DFT results

r2SCAN run on Zn3STe2 [C222], -2.25% biaxial strain in the (001) plane finished: total energy per atom referenced to zero strain = 8.300 meV/atom, average in-plane stress (tensile positive) = -2.544 GPa
PBEsol run on Ba2Ga3Al4Ge [P-4m2] (remark: without LO-TO splitting) finished: top zone-centre optical mode = 291 cm^-1
optB88-vdW run on Hf4Ru5Zn [P4/mmm] finished: mean atomic volume = 16.3 A^3/atom
vdW-DF-cx run on double perovskite barium manganese tungstate (remark: not the ground state) finished: net spin moment = 0.50 μB per atom
PBEsol run on BeAu2SiTeSe3 [P1] finished: calculated direct band gap = 0.918 eV
r²SCAN+rVV10 run on nickel(II) selenite [Pnma], -4.5% biaxial strain parallel to (001) (remark: not the ground state; doubtful) finished: electron effective mass m* = 2.37 m₀
SevenNet-0 (machine-learned potential) run on Lu2SbO2 [I4/mmm] finished: elastic stiffness constant C44 = 12.61 GPa, ν_H = 0.349, isotropic aggregate V_P = 3.262 km/s, S-wave velocity of the polycrystalline material = 1.571 km/s, Debye temperature from elastic wave velocities = 198.0 K
PET-OMAD-S (machine-learned potential) run on TiTa2GeC4 [R3m] finished: mean atomic volume = 10.6 A^3/atom